LiNa₂P [No. 63] / r2SCAN+rVV10 / net magnetic moment μ: 0.00 Bohr magnetons per atom
O₅TeW [No. 75] / r2SCAN meta-GGA / net magnetic moment μ: 0.00 Bohr magnetons per atom
LuPd₂Sc [No. 225] / DFT (PBEsol) / net magnetic moment μ: 0.00 Bohr magnetons per atom
LaPo [No. 225] / r2SCAN+rVV10 / net magnetic moment μ: 0.00 Bohr magnetons per atom
S₂TaTl [No. 194] / r2SCAN meta-GGA / net magnetic moment μ: 0.00 Bohr magnetons per atom
Pt2SiP [Pmn21] / r2SCAN meta-GGA / net magnetic moment μ: 0.00 Bohr magnetons per atom
ilmenite-type Cl₃MgNa / DFT (PBEsol) / net magnetic moment μ: 0.00 Bohr magnetons per atom
BiInSe₂ [No. 166] / r2SCAN+rVV10 / net magnetic moment μ: 0.00 Bohr magnetons per atom
F₁₃H₈Th₃Y₃ [No. 160] / r2SCAN meta-GGA / net magnetic moment μ: 0.00 Bohr magnetons per atom
GeKS₅Ta [No. 1] / r2SCAN+rVV10 / net magnetic moment μ: 0.00 Bohr magnetons per atom
CuNi₂O₄ [No. 65] / r2SCAN meta-GGA / net magnetic moment μ: 0.00 Bohr magnetons per atom
Br₆CuRb₂Rh [No. 79] / r2SCAN+rVV10 / net magnetic moment μ: 0.00 Bohr magnetons per atom
Be₂H₂Hf [No. 191] / rev-vdW-DF2 / net magnetic moment μ: 0.00 Bohr magnetons per atom
Cu₂RbSi [No. 166] / DFT (PBEsol) / net magnetic moment μ: 0.00 Bohr magnetons per atom
T2-B₂SiTa₅ / r2SCAN meta-GGA / net magnetic moment μ: 0.00 Bohr magnetons per atom
KNaS₂Te [No. 31] / r2SCAN meta-GGA / net magnetic moment μ: 0.00 Bohr magnetons per atom